## polar orthorhombic (Pca21) ZrO₂ with Sr on 3.12% of the cation sites and compensating vacancies on 1.56% of the O sites, (111) layer biaxially strained by 0%, one Zr₃₁SrO₆₃ quasirandom cell, no configurational averaging
r2SCAN+rVV10 results
ρ: 5.962 g/cm3
effective phonon frequency of the polar modes: 301 1/cm

## Ge-doped tetragonal Hf₀.₅Zr₀.₅O₂ (P42/nmc) with 18.8% of the cation sites substituted, fully relaxed, single Hf₁₃Zr₁₃Ge₆O₆₄ SQS
r2SCAN+rVV10 results
remark: the tetragonal cell is distorted, and is tetragonal only on average
ρ: 7.806 g/cm3
effective phonon frequency of the polar modes: 263 1/cm

## P42/nmc tetragonal ZrO₂:(Nb,N), Nb on 12.5% of cation sites, N on 6.25% of anion sites, fully relaxed, single Zr₂₈Nb₄O₆₀N₄ SQS
r2SCAN+rVV10 results
ρ: 6.081 g/cm3
effective phonon frequency of the polar modes: 227 1/cm

## calcium-doped wurtzite Zn₀.₆₇Mg₀.₃₃O (4.17% of cation sites), fully relaxed, single Zn₃₀Mg₁₆Ca₂O₄₈ SQS
r2SCAN+rVV10 results
ρ: 4.651 g/cm3
effective polar phonon frequency for E ⊥ c: 441 1/cm
effective polar phonon frequency for E ∥ c: 398 1/cm